Calculated properties

crystal  space group  theory  electron effective mass m* [m_e]
CaWO4  I41/amd  DFT (r2SCAN)  1.20